Simulation summary

F4GeSn in #4 was studied in r²SCAN, where its r2SCAN electronic dielectric constant equals 3.26.
CsAsF4 (cesium tetrafluoroarsenate(III)) in #4 was studied in r²SCAN, where its maximum thickness-extensional electromechanical coupling k_t² equals 5.3 %, its largest e33 over all crystal orientations equals 0.24 C m⁻², its highest e31,f of a substrate-clamped film equals 0.21 C m⁻², its maximum piezoelectric energy-harvesting FOM (e31,f)²/(ε_0ε_r) equals 0.9 GPa, its hydrostatic piezoelectric coefficient dh equals 5.4 pC/N and its algebraically smallest principal piezoelectric strain constant under a polar-axis field equals -11.8 pC/N.